First-principles data

otherwise H-covered Si0.5Ge0.5(001)-2×1, strained to the lattice of Si (−2.0%), reaction Ge2H6(g) → GeH3* + GeH3* (dissociative adsorption) at the two atoms of one dimer (bare Ge and bare Ge), 2.36 nm² cell
functional: RPBE//r2SCAN+rVV10
remark: r2SCAN+rVV10 missed its lab check on barriers; one random arrangement of the alloy; other bonds change too; the product isn't quite the equation's
reverse barrier: 1.03 eV

iPr-dad adsorbed on Al/Co-terminated CoAl(110), iPr-dad: 1,4-diisopropyl-1,4-diazabutadiene
functional: RPBE//rev-vdW-DF2
remark: the same calculation in rev-vdW-DF2 missed its lab check on binding energies
Gibbs free energy change on adsorption (harmonic) at 200 °C and 10 Pa: 0.63 eV
Gibbs free energy change on adsorption (harmonic) at 300 °C and 10 Pa: 0.96 eV
Gibbs free energy change on adsorption (harmonic) at 400 °C and 10 Pa: 1.28 eV